Formula, Symmetry, System, Theory, Remark, Result
cobalt monosilicide, P213, "unsupported 1.86-nm-thick nanosheet with (110) faces, made, 36 atomic planes, top and bottom surfaces Si-terminated, each truncated 0.58 Å outside the adjacent Co/Si plane, at 300 K with current in the [001] direction", PBEsol on rescaled r2SCAN geometries, not checked against measurements; functionals differ widely on its moments, ballistic conductance per width (Fermi level shifted by -0.2 eV) 5.98 G₀/nm; ballistic conductance per width (Fermi level shifted by -0.1 eV) 5.04 G₀/nm; ballistic conductance per width (Fermi level shifted by +0.1 eV) 4.90 G₀/nm; ballistic conductance per width (Fermi level shifted by +0.2 eV) 4.03 G₀/nm
"substitutional gallium (Ga_Al) near the interface in an amorphous Al2O3-on-In3GaZn2O8 stack, both layers amorphous", -, "4.4 Å deep in the a-Al2O3 layer measured from interface 2, bonded to 5 O", HISS, one site in one model; shallow levels aren't counted, stable charge across the gap of amorphous In3GaZn2O8 0.00 e
monoclinic ZrO2, P21/c, "C on O's site next to C on O's site, charge -1, spin 1/2, on the O site with 4 Zr at a mean 2.21 Å and the O site with 3 Zr at a mean 2.09 Å, about C1 symmetry, nucleus: Zr with 5 O at 2.04 to 2.51 Å and 2 C at 2.14 to 2.18 Å, 2.18 Å from the atom with the most spin", r2SCAN on HSE06 geometries, "hardly checked against measurements for such a metal; this charge is never the stable one; the orbital term is left out, and may be large; the isotropic part lacks core polarization; in a test radical the isotropic part was over 25% off the all-electron value", axial ⁹¹Zr hyperfine coupling b (A∥ = a + 2b) 0.66 MHz
pristine p(2×2)-reconstructed Si0.5Ge0.5(100) slab with tilted dimers after F adsorption at 13.1 per nm², -, surface area of 1.23 nm² per cell, r2SCAN+rVV10, "a rebuilt layer, which a real surface needn't reach; from a provisional projection; one random arrangement of the alloy", "mean ICOHP of the intact back bonds to Ge, Si before the modification (surface Si bonded to 1 F of the added atoms) -5.27 eV; mean ICOHP of the intact back bonds to Ge, Si after the modification (surface Si bonded to 1 F of the added atoms) -5.46 eV"
amorphous InGaZnO4 with a surface OH density of 6.9 nm⁻², -, "band of the skeletal bend at C bonded to three C and N (mixed with the rock of CH3 bonded to C; the 2nd highest in wavenumber of 3 such; one mode per cell) at the reacting site before the step O-SiH2(NHtBu)* + H2O → O-SiH2(OH)* + tBuNH2 (earlier: SiH2(NHtBu)2 binds at O-H and loses NHtBu as tBuNH2), in-plane cell area of 1.2 nm²", rev-vdW-DF2, "such values missed their lab check in r2SCAN+rVV10; one small patch, and a learned potential made the glass", harmonic wavenumber 390 cm-1
amorphous gallium zinc oxide with an atomic Ga:Zn ratio of 1:1, -, "O atom (neighbours Ga at 1.86 Å (which has 4 O), Ga at 1.88 Å (4 O), Ga at 1.99 Å (5 O)), quenched structure 6, no defects, broadening of 1 eV, energy axis shifted so the ZnO peak matches experiment", r2SCAN with a full core hole, such values missed their lab check; a learned potential made the glass, onset of the O K-edge absorption (where the cross-section reaches 0.25 Mb) 532.95 eV; centroid of the O K-edge absorption (over 528 to 548 eV) 538.63 eV; peak energy of the O K-edge absorption (the only peak) 535.3 eV
HfZrO4, Pc, "La on Zr's site next to N on O's site, an ordered alloy, in its lowest form at each charge", r2SCAN, not checked against measurements, "relaxation volume (charge +1, Fermi level at the valence band top) 17.3 Å³; relaxation volume (charge +1, Fermi level at the conduction band bottom) 19.3 Å³"
amorphous indium zinc oxide with an atomic In:Zn ratio of 5:1, -, "In atom (bonded to 6 O at 2.15 to 2.35 Å), melt-quench model no. 3, without defects", LAK on r2SCAN geometries, "such values missed their lab check, which had only other elements; a learned potential made the glass", quadrupole coupling C_Q of ¹¹⁵In 107 MHz
an N vacancy near the interface of Si3N4 on Si(111), -, "1.2 Å into the amorphous Si3N4 from interface 1, at a site bonded to 3 Si", HSE06, one site in one model; shallow levels aren't counted; the defect moves or rebonds away from this site, stable charge with the Fermi level at the VBM of Si 1 e; stable charge with the Fermi level at the CBM of Si -1 e
"OH⁻ cleavage of the Si-O bond in Si(GeH3)3-OH, a cluster model of SiGe, in aqueous solution", -, "extra explicit waters: 3, etchant: 1 M, mechanism: associative", LC-ωPBE-D3(BJ)/SMD//B3LYP-D4, this method missed its lab check, "Gibbs energy barrier at 25 °C (largest rise from the reactants or any minimum reached first) 58.5 kJ/mol; log10 of the Eyring rate per bond in s⁻¹ (25 °C, 1 mol/L of etchant) 2.5"
CH3-terminated amorphous SiO2 (4.1 Si-CH3 nm⁻²), -, "surface C atom (bonded to 3 H, and to N of the adsorbate; 0.5 Å above the adsorbate-free surface's top heavy atom) beside reacted NO (turned into CH3NO (with CH3 from the slab, on Si)), coverage 0.69 × 10¹⁴ cm⁻²", HSE06 ΔSCF on r2SCAN+rVV10 geometries, "its lab check passed, but had no case like this; one small patch, and a learned potential made the glass; other products may be lower", "core-level C 1s binding energy (from the vacuum level of the adsorbate-free surface, calibrated to one measured line) 291.08 eV"
WS2/α-In2Se3 heterostructure (monolayer on polar monolayer), -, "supercell √7×√7 over 2×2, rotated 19°, polar layer adapted to fit, change from the polar dipole pointing away from WS2 to pointing toward WS2", rev-vdW-DF2, not checked against measurements, change in the electrostatic potential step (vacuum above minus below) 2.003 V; change in the conduction band offset (WS2's edge minus the polar layer's) -0.905 eV; change in the mean electrostatic potential at WS2's atoms relative to the polar layer's 0.929 V
amorphous HfO2 on amorphous In3GaZn2O8, -, In atom (bonded to 3 O at 2.15 to 2.45 Å; 1.6 Å from the defect's centre; 0.5 Å into the amorphous In3GaZn2O8 from the interface) at an O vacancy (charge 0; 0.7 Å into the amorphous In3GaZn2O8 from the interface) in a stack, HSE06 ΔSCF, atoms' shifts narrowly missed their lab check; one small model of the interface, core-level In 3d binding-energy shift (relative to the mean line inside the amorphous In3GaZn2O8 without the defect) -0.16 eV
"ScSi(010) surface reaction cyclo[CH2CH2CH2CH2CH2](ad) → cyclo[CH2CH2CH2CH2CH](ad) + H(ad) (Sc/Si-terminated, axis convention c < a < b)", -, -, rev-vdW-DF2, not checked against measurements, reaction energy (each species adsorbed separately) -0.09 eV
silicon nitride wet-etch step in which aqueous HF with HCl breaks the Si-N bond of the model cluster Si(NH2)2(OH)-NH2, -, "reactants plus 3 explicit H2O, preformed etchant complex conc. 1 M, associative mechanism", DLPNO-CCSD(T)/CBS//B3LYP-D4 plus ωB97M-V/SMD solvation, this method missed its lab check, "Gibbs energy of the reactant complex relative to the separated reactants (25 °C) -34.1 kJ/mol; Gibbs energy of the first transition state relative to the separated reactants (Si-O forms, 25 °C) -27.7 kJ/mol; Gibbs energy of the first intermediate relative to the separated reactants (adduct, 25 °C) -62.1 kJ/mol; Gibbs energy of the second transition state relative to the separated reactants (2 H transfers, 25 °C) -40.1 kJ/mol; Gibbs energy of the second intermediate relative to the separated reactants (adduct, 25 °C) -102.0 kJ/mol; Gibbs energy of the third transition state relative to the separated reactants (2 H transfers, 25 °C) -77.6 kJ/mol"
pristine W(110) after an uptake of 10.6 Cl atoms nm⁻², -, "recoil ejection of WCl from the surface, surface-normal impulse toward the vacuum on all of WCl, linked to the slab by 10 W–W bonds, its W located 2.38 Å below the uppermost atom, 0.85 nm² cell at 0 K", r2SCAN, -, mean length of its W-W bonds to the surface (before the kick) 2.90 Å; W-Cl bond length within the group (before the kick) 2.38 Å; total Bader charge of the group (before the kick) -0.21 e; Bader charge of the kicked W (before the kick) 0.35 e; mean Bader charge of the W bonded to it (before the kick) 0.22 e
bulk crystalline LaCl3, P63/m, etch reaction LaCl3(s) + 3 HBr(g) → LaBr3(g) + 3 HCl(g), rev-vdW-DF2//r2SCAN+rVV10, only r2SCAN+rVV10 has a lab check's verdict, overall reaction energy per atom removed 3.07 eV
solid Sr(C13H22N)2 (C13H22N has SMILES Cc1c(C)c(CCN(C)C)[c-](C)c1C), -, "hypothetical molecular crystal, R-3c, primitive cell containing 6 f.u., structure prototype: the Ba analog", rev-vdW-DF2, -, density 1.256 g/cm³; lattice constant a 17.028 Å; lattice constant c 44.750 Å
amorphous Al2O3 with 7.2 OH per nm², -, "surface O atom (bonded to H and Al, and to Mg of the adsorbate; 0.2 Å below the adsorbate-free surface's top heavy atom) beside adsorbed MgCp2 (with a ligand detached from its metal), coverage 0.90 per nm²", r2SCAN on r2SCAN+rVV10 geometries, "one small patch, and a learned potential made the glass; the surface is metastable, as it has a lower form; partly dissociated, with a bond stretched by over 18%; a bond of the surface opens", "Bader charge of O (ground state) -1.49 e; Bader charge of O (with the core hole, counting its charge) -0.90 e"
"GaN(10-10) with NH2 singly capping each uppermost Ga and H singly capping each uppermost N, 1.0 NH2 per nm² of which are substituted by Cl", -, "reaction NH2(surface) + HCl(g) → Cl(surface) + NH3(g), surface area of 0.99 nm² per cell", RPBE//r2SCAN+rVV10, not checked against measurements, mean reaction energy (from zero up to this coverage) -1.08 eV
clean monoclinic HfO2(-111) slab, -, "surface Hf atom (bonded to 6 O, and to Co of the adsorbate; 1.1 Å below the adsorbate-free surface's top heavy atom) beside intact adsorbed CoCp(CO)2, coverage 0.76 × 10¹⁴ cm⁻²", r2SCAN on r2SCAN+rVV10 geometries, "less sure, as electrons probably drifted into a level that the hole pulls down", "Bader charge of Hf (with the core hole, counting its charge) 2.67 e"
gaseous Ru(dmbd)(CO)2, -, "name: dicarbonyl(2,3-dimethylbutadiene)ruthenium", G0W0@ωB97X-D3(BJ)//ωB97X-D3(BJ), not checked against measurements, "binding energy of occupied level 1 (counted from the highest, with levels of like energy grouped) 7.9 eV; binding energy of occupied level 2 (counted from the highest, with levels of like energy grouped) 8.5 eV; binding energy of occupied level 3 (counted from the highest, with levels of like energy grouped) 8.8 eV; binding energy of occupied level 4 (counted from the highest, with levels of like energy grouped) 9.9 eV; binding energy of occupied level 5 (counted from the highest, with levels of like energy grouped) 11.0 eV; binding energy of occupied level 6 (counted from the highest, with levels of like energy grouped) 12.7 eV"
TiSi2, Fddd, "randomly placed W atoms on Ti sites, 11.9 per 100 lattice sites, or 36% of the Ti sites, atoms at rest, averaged over directions", LDA + Kubo-Greenwood on PBEsol geometries, -, residual resistivity 80.1 μΩ cm; residual resistivity per defect concentration 6.7 μΩ cm per % of sites
reactant complex of the gas-phase insertion TaH3Cp2 + SiHCl → TaH2(SiH2Cl)Cp2, -, total electron spin 0, ωB97M-V//ωB97X-D3(BJ), not checked against measurements, enthalpy at 298 K relative to the separated reactants -95.0 kJ/mol